According to r²SCANh, Ca16AuTi15O48 (space group P1) has a crystallographic density Dx of 4.32 g/cm3 and an energy relative to competing phases of 23 meV/atom.

At the DFT (r2SCAN) level, ordered Na2Ba0.75Sr0.25MgP2O8 (space group P-3) shows a crystallographic density Dx of 3.82 g/cm3, an energy relative to competing phases of 2 meV/atom and a cohesive energy of 5.33 eV/atom.

According to r²SCAN+rVV10, CsGe3P3 (space group C2/m) has a crystallographic density Dx of 4.10 g/cm3, an energy relative to competing phases of 22 meV/atom and a cohesive energy of 3.62 eV/atom.

As measured, CaSiF6 (phase not stated) has a density of 2.66 g/cm³ (291 K). According to DFT (r2SCAN), CaSiF6 (space group P-31c) has a crystallographic density Dx of 2.93 g/cm3, an energy relative to competing phases of -61 meV/atom and a cohesive energy of 5.27 eV/atom.

At the DFT (r2SCAN) level, RbLa3Hf4Sb2Te2O24 (space group P-3) shows a crystallographic density Dx of 6.39 g/cm3, an energy relative to competing phases of 53 meV/atom and a cohesive energy of 5.93 eV/atom.

According to DFT (r2SCAN), Ru2PtZn6 (space group I4/mmm) has a crystallographic density Dx of 10.64 g/cm3, an energy relative to competing phases of 130 meV/atom, a cohesive energy of 3.16 eV/atom and a Fermi-level density of states of 0.48 per eV per atom.

According to DFT (r2SCAN), LuTi30C31 (space group R-3) has a crystallographic density Dx of 5.18 g/cm3, an energy relative to competing phases of 19 meV/atom, a cohesive energy of 7.09 eV/atom and a Fermi-level density of states of 0.13 per eV per atom.

At the r²SCAN+rVV10 level, Pb3Ir2Te3 (space group R-3) shows a crystallographic density Dx of 10.59 g/cm3, an energy relative to competing phases of 80 meV/atom and a cohesive energy of 4.25 eV/atom.

According to DFT (r2SCAN), Rh2ZnTe (space group P4/nmm) has a crystallographic density Dx of 8.49 g/cm3, an energy relative to competing phases of 29 meV/atom, a cohesive energy of 4.04 eV/atom and a Fermi-level density of states of 0.32 per eV per atom.

At the r²SCAN+U level, Mn2ScSbO6 (space group P1) shows a crystallographic density Dx of 5.07 g/cm3 and an energy relative to competing phases of -17 meV/atom.

According to r²SCAN+rVV10, WTeSe (space group P-6m2) has a crystallographic density Dx of 9.38 g/cm3, an energy relative to competing phases of 49 meV/atom and a cohesive energy of 4.85 eV/atom.

According to r²SCAN+rVV10, AcRhO3 (space group Pnma) has a crystallographic density Dx of 9.66 g/cm3, an energy relative to competing phases of -89 meV/atom and a cohesive energy of 6.04 eV/atom.

According to r²SCAN+rVV10, LaThC2 (space group R-3m) has a crystallographic density Dx of 8.53 g/cm3, an energy relative to competing phases of 219 meV/atom, a cohesive energy of 6.64 eV/atom and a Fermi-level density of states of 0.81 per eV per atom.

According to DFT (r2SCAN), Ti3CuO (space group Cmcm) has a crystallographic density Dx of 5.71 g/cm3, an energy relative to competing phases of 27 meV/atom, a cohesive energy of 5.41 eV/atom and a Fermi-level density of states of 0.74 per eV per atom.

At the DFT (r2SCAN) level, ordered LiSrSc0.5Ga0.5N2 (space group P21) shows a crystallographic density Dx of 4.30 g/cm3, an energy relative to competing phases of 34 meV/atom and a cohesive energy of 4.26 eV/atom.

At the DFT (r2SCAN) level, ZnAl6GeP8 (space group Cm) shows a crystallographic density Dx of 2.78 g/cm3, an energy relative to competing phases of 26 meV/atom and a cohesive energy of 3.98 eV/atom.

According to DFT (r2SCAN), Mg3Pt (space group P63cm) has a crystallographic density Dx of 5.92 g/cm3, an energy relative to competing phases of -33 meV/atom, a cohesive energy of 3.32 eV/atom and a Fermi-level density of states of 0.46 per eV per atom.

At the r²SCAN+rVV10 level, Ca3Pb4Se7 (space group R-3m) shows a crystallographic density Dx of 6.40 g/cm3, an energy relative to competing phases of 23 meV/atom and a cohesive energy of 4.06 eV/atom.

At the DFT (r2SCAN) level, Na2CaP2O7 (space group P-1) shows a crystallographic density Dx of 2.74 g/cm3, an energy relative to competing phases of 1 meV/atom and a cohesive energy of 5.26 eV/atom.

At the DFT (r2SCAN) level, KRh6B3 (space group P-62m) shows a crystallographic density Dx of 6.76 g/cm3, an energy relative to competing phases of 261 meV/atom, a cohesive energy of 5.21 eV/atom and a Fermi-level density of states of 0.42 per eV per atom.

According to DFT (r2SCAN), Zn2PtO4 (space group Imma) has a crystallographic density Dx of 8.26 g/cm3, an energy relative to competing phases of 13 meV/atom and a cohesive energy of 4.05 eV/atom.

According to DFT (PBEsol), KBi3O5 (space group Pc) has a crystallographic density Dx of 7.50 g/cm3 and an energy relative to competing phases of 54 meV/atom.

According to DFT (r2SCAN), Ta6W5Bi2 (space group I4/mmm) has a crystallographic density Dx of 16.17 g/cm3, an energy relative to competing phases of 58 meV/atom, a cohesive energy of 7.11 eV/atom and a Fermi-level density of states of 0.65 per eV per atom.

According to r²SCAN+U, Al3VO6 (space group C2/c) has a crystallographic density Dx of 3.84 g/cm3 and an energy relative to competing phases of 34 meV/atom.